Simulation summary

At the HSE06 hybrid DFT level, rhombohedral BaSrSbI in R3m, no. 160 shows a volume of 43 Å³/atom. At the r2SCAN+SOC level, hexagonal potassium molybdenum telluride (KMo3Te3) in P63/m, no. 176 shows a volume of 27 Å³/atom.